Simulation summary

When an inhibitor layer of butylsilane (bound by SiH3(nBu) + H* → SiC4H11* + H2) on a-HfO₂ (6.7 OH/nm²) (surface cell area 1.19 nm²) is calculated with r2SCAN+rVV10 (remark: this method missed its lab check on layers' densities and losses; one patch of a glass that a learned potential made; this layer may not form), the areal density at saturation (limit: no sites left, or further molecules bound more than 0.6 eV less strongly than the first) is 4.2 molecules per nm².